First-principles data

La2Mg14Ga3 in R-3m by r²SCAN → net magnetic moment μ 0.00 μB/atom
(331)-oriented MoRu2Ti surface in Fm-3m by PBEsol → work function φ 4.36 eV
GaSeSi in R-3m, carriers: electrons by HSE06 with spin-orbit coupling where it matters → electron effective mass m* 0.18 mₑ
Ge3Nb2Zr3 in P6_3/mcm, spin-orbit: if heavy by r²SCAN → r2SCAN square-wire resistivity ρ (w = 8 nm, T = 300 K, any SOC correction included) 40.7 μΩ·cm
Hf5Ge3C in P63/mcm, gap: HSE06 by Meep, on r2SCAN → reticle-induced offset in best focus between two pitches 6.4 nm, dense L/S contrast of the mask 93.7 %
(10-13)-oriented Ge2Te3 surface in P-31m by r²SCAN → specific surface energy 0.11 J m⁻²
CaHgO6Ti2 in Pmc2_1 by r²SCAN → bulk modulus B 138 GPa
BaCo3Sb4Ti2V in R3m by r²SCAN → calculated VBM–CBM gap 0.00 eV
LiO18Sn5Sr3Y3 in P2_1/m by HSE06 → density ρ 6.30 g/cm³, ΔE vs. competing phases 118 meV/atom
BaGeLi2S4 in I-42m by r²SCAN → formation energy -1.46 eV atom⁻¹
Ge3MgSe6 in R3 by r2SCAN+rVV10 → formation energy -0.48 eV atom⁻¹
As7Ge8HfSeTa7 in P4mm by r²SCAN → net magnetic moment μ 0.00 μB/atom
AsCsMoO8Ti in P3, temperature: 300 by HSE06 → c-axis lattice thermal conductivity at 300 K from the Boltzmann transport equation with HSE06 0.40 W/mK
Ti3C2Cl in P-3m1 by PBEsol → shear modulus 60 GPa, elastic modulus (E) 160 GPa
Ag2O3Si in P2_12_12_1, temperature: 300, mass of: Si, mass: 72.6 by Boltzmann equation in r2SCAN, with Si's mass set to 72.6 → relative coherence contribution to the lattice thermal conductivity at 300 K (BTE, r2SCAN, one element's mass changed) 30.37 %, four-phonon contribution to the total scattering rate of heat-carrying phonons at 300 K with one element's mass modified (BTE, r2SCAN) 12.7 %, phonon mean free path at 50% cumulative lattice thermal conductivity at 300 K (BTE, r2SCAN, one element's mass changed) 8.3 nm, lattice thermal conductivity along the a axis at 300 K from the Boltzmann transport equation in r2SCAN with the atomic mass of one element changed 1.77 W/mK, κl,b (300 K, BTE, r2SCAN, mass substitution on one element) 1.12 W/mK, c-axis lattice thermal conductivity at 300 K from the Boltzmann transport equation in r2SCAN with the atomic mass of one element altered 1.41 W/mK
S3Zr2 in R-3m by r2SCAN+rVV10 → current spin polarization P (majority minus minority) 0.00 %, rms Fermi velocity 5.06 10⁵ m/s, ωp,min over all directions 0.97 eV, resistivity × mean free path (ρλ) 29.5 10⁻¹⁶ Ω m², ρλ along the best axis 20.8 10⁻¹⁶ Ω m², resistivity scaling figure of merit ρ0 × λ (worst axis) 181.6 10⁻¹⁶ Ω m²
Mn2GeO4 in Pbam, (021) surface by r2SCAN+U → specific surface energy 1.13 J m⁻²
Ge2S4Sc2Se in P-3m1 by r²SCAN → V/N 21.8 A^3/atom
Na2AlTaO5 in Cc, (101) surface by r²SCAN → specific surface energy 1.34 J m⁻²
(10-14)-oriented MgNiO2 surface in R-3m by r2SCAN+U → specific surface energy 1.11 J m⁻²
BaMg(TeO3)2 in Pa-3 by r²SCAN → net magnetic moment μ 0.00 μB/atom
Ba2NbO6Y in Fm-3m by r²SCAN → formation energy -3.40 eV atom⁻¹
Tl3BiO3 in R3m by rev-vdW-DF2 → net magnetic moment μ 0.00 μB/atom
(100)-oriented Al5Ta2Zn surface in P4/mmm by r²SCAN → specific surface energy 2.18 J m⁻²